crystal & symmetry & functional & mean distance from Na to its 7 nearest neighbours [Å] \\
\hline
Na$_{2}$S$_{2}$O$_{5}$ & #11 & DFT-PBEsol & 2.568 \\